PdPt₄S₅ (P4₂/mmc, tetragonal) was studied in hybrid DFT (HSE06), where its calculated band gap equals 1.38 eV. GdTaO₃ (Amm2, orthorhombic) was studied in hybrid DFT (HSE06), where its calculated band gap equals 2.40 eV. Cu₃Hg₂Ga₃Ge₄Te₁₆ (P4̄, tetragonal) was studied in hybrid DFT (HSE06), where its calculated band gap equals 1.13 eV. CuBS (R3m) was studied in DD-r2SCANH with spin-orbit coupling, where its calculated band gap equals 0.66 eV. LaNdO₂Te (I4mm, tetragonal) was studied in hybrid DFT (HSE06) (remark: 4f levels left out), where its calculated band gap equals 2.51 eV. MgInAlS₄ (Imma, orthorhombic) was studied in G0W0 with spin-orbit coupling, where its calculated band gap equals 3.09 eV. Within r2SCAN0, Rb3Ba2WReSiO12 (P-1) is found to have a calculated band gap of 3.81 eV. Within hybrid DFT (HSE06), KNa₂PO₄ (P4̄2₁c, tetragonal) is found to have a calculated band gap of 5.89 eV. Within DFT (r2SCAN), Ho₂BeAl₂B₇ (Amm2, orthorhombic) (remark: 4f levels left out) is found to have a calculated band gap of 0.00 eV. LiTaWO₆ (R3, rhombohedral) was studied in hybrid DFT (HSE06), where its calculated band gap equals 4.45 eV. Sr₂Pb (Cmce, orthorhombic) was studied in DFT (r2SCAN), where its calculated band gap equals 0.00 eV. Be₄SiO₃N₂ (I4̄m2, tetragonal) was studied in hybrid DFT (HSE06), where its calculated band gap equals 5.77 eV. Within DD-RSH-CAM with spin-orbit coupling, ordered LiMg₀.₅Zn₀.₅As (P4̄m2, tetragonal) is found to have a calculated band gap of 1.86 eV. BaWO4 (P21/c) was studied in hybrid DFT (HSE06), where its calculated band gap equals 5.16 eV. Within hybrid DFT (HSE06), AcP (actinium phosphide) (Fm3̄m, cubic) is found to have a calculated band gap of 0.56 eV. Se (selenium) (P2/c, monoclinic) was studied in r2SCAN+rVV10, where its calculated band gap equals 0.98 eV. Experimentally, Se (hexagonal tellurium structure) has a band gap of 1.8 eV (298 K). PtP3 (Im-3) was studied in DFT (r2SCAN), where its calculated band gap equals 0.00 eV. Within hybrid DFT (HSE06), TiFeIrAl (F4̄3m, cubic) is found to have a calculated band gap of 1.62 eV. LiTaO₂ (P6₃/mmc, hexagonal) was studied in TASK, where its calculated band gap equals 2.28 eV. Within r2SCAN+U+rVV10, WMoF6 (R-3) is found to have a calculated band gap of 3.79 eV. Within DFT (r2SCAN), ordered Mg₀.₈Cd₀.₂S (I4/m, tetragonal) is found to have a calculated band gap of 2.55 eV. Within hybrid DFT (HSE06), Cu2BeSiO4 (Pc) is found to have a calculated band gap of 2.50 eV. Ta2OsIrSnSb (R3m) was studied in r2SCAN+rVV10, where its calculated band gap equals 0.96 eV. ordered Ga₀.₅Al₀.₅I₂ (P2₁2₁2₁, orthorhombic) was studied in DFT (r2SCAN), where its calculated band gap equals 3.62 eV.